Simulation summary

Within DD-PBE0 on HSE06 geometries, a technetium substitutional on hafnium in monoclinic HfO2 [P21/c, no. 14] (charge -2, spin 1/2, about C1 symmetry, nucleus: Hf with 7 O at 2.00 to 2.25 Å, 3.28 Å from the atom with the most spin) is found to have a spin-up minus spin-down electron count in the atom's Voronoi cell of 0.000 electrons. Within DFT (PBEsol), the band of the bend of NH bonded to C and Hf (mixed with the rock of CH3 bonded to N; the higher in wavenumber of 2 such; one mode per cell) at the reacting site after the step O-HfCl3* + MeNH2 → O-HfCl2(NHMe)* + HCl (earlier: HfCl4 binds at O-H and loses Cl as HCl) on hydroxylated α-cristobalite SiO2(101) (single silanols, 4.9 OH/nm²) (1.6 nm² cell) (remark: not checked against measurements; another conformer than in r2SCAN+rVV10; the product may have lower forms) is found to have an IIR per cell (E ⊥ surface) of 0.4 km/mol. A surface N atom (bonded to H and 2 Si; 0.3 Å below the adsorbate-free surface's top heavy atom) beside reacted SiH(NMe2)3 (split into C6H18N3Si (on N and Si) and H (on N)) on clean β-Si3N4(0001) surface (coverage 0.67 per nm²) was studied in r2SCAN+rVV10 (remark: the surface is metastable, as it has a lower form; other products may be lower), where its d_N-H equals 1.01 angstrom, its minimum N–Si bond length equals 1.69 angstrom and its largest bond length d(N–Si) equals 1.74 angstrom. AlN (P63mc) with Sn on 6.25% of the Al sites (3.0×10²¹ cm⁻³) (periodic array of neutral dopants, at the undoped r2SCAN lattice, no spin-orbit coupling) was studied in r2SCAN meta-GGA (remark: not checked against measurements; its carriers are neither clearly free nor bound), where its mean energy of the majority-spin Sn p level in the conduction band (above the valence band edge) equals 5.44 eV, its bottom of the majority-spin Sn p level in the conduction band (above the valence band edge) equals 5.00 eV, its top of the majority-spin Sn p level in the conduction band (above the valence band edge) equals 6.08 eV, its filling of the majority-spin Sn p level in the conduction band equals 0.0 % and its share on Sn of the majority-spin Sn p level in the conduction band equals 33 %.